DFT (PBE) gives MgHg2(001) surface (space group C2/m, No. 12) (6.8 Å slab) (remark: doubtful: it includes the strain energy of another functional's geometry) a surface formation energy of 0.95 J/m2.
RPBE gives a nitrogen-on-oxygen substitution (4-fold site) in orthorhombic perovskite barium metaplumbate (x_N = 8.33%) (remark: doubtful: the moment doesn't fit the electron count, so bands are partly filled on this k-mesh) a net magnetic moment of the simulation cell (spin only) of 1.208 Bohr magnetons and a largest local spin magnetic moment μ_spin of 0.869 Bohr magnetons.
PET-OMAD-S+D3(BJ) (machine-learned potential) predicts that La2GeI2 (space group C2/m, No. 12) has a compression modulus of 28 GPa.
DFT (PBE) predicts that In2GaSbAs2(11-20) surface (space group P3m1, No. 156) (4.4 Å slab) has an average nearest-neighbor distance of 2.575 Å, a film thickness (nucleus to nucleus) of 2.848 Å and a minimum interatomic distance of 2.474 Å.
DFT (PBEsol) gives a neutral Si-on-Ta antisite in TaSi5C6 (space group P3m1) (48-atom cell) a D(E) averaged from about 0.4 eV below to about 0.4 eV above E_F of 0.128 states/eV per atom.
SevenNet-l3i5 (machine-learned potential) gives TlInP2(11-20) surface (space group R3m, No. 160) (6.4 Å slab) a surface formation energy of 0.45 J/m2.
PBE+D3(BJ) gives a lead-on-indium substitution in ordered In0.25Ga0.75Se0.75S0.25 (space group P3m1, No. 156) (1/4 substitution) (remark: doubtful: the moment doesn't fit the electron count, so bands are partly filled on this k-mesh) a net magnetic moment of the simulation cell (spin only) of 0.556 Bohr magnetons and a largest local spin magnetic moment μ_spin of 0.082 Bohr magnetons.
DFT (PBEsol) predicts that CoNi4Al5 (space group Cmmm) has an enthalpy of formation of -0.66 eV atom⁻¹.
SevenNet-0 (machine-learned potential) gives a neutral Mg vacancy (site 3 of 3) in Mg5ZnS6 (space group Cmmm) (24-atom cell, from the pure elements) a formation energy E_f of 4.46 eV.
r2SCAN meta-GGA predicts that GeHf3Sn2N8 (space group Pm) (remark: doubtful: it includes the strain energy of another functional's geometry) has an alloy formation enthalpy from the Pm parent compounds GeSn5N8 and GeHf5N8 of 12.80 meV atom⁻¹.
PBE+D3(BJ) gives ordered In0.5Ga0.5S0.5Se0.5 (space group P6_3mc, No. 186) an electron effective mass of 0.12 m₀.
PBE+D3(BJ) predicts that InGaAlP3(010) surface (space group Imm2, No. 44) (7.9 Å slab) (remark: doubtful: it includes the strain energy of another functional's geometry) has a surface formation energy of 0.97 J/m2.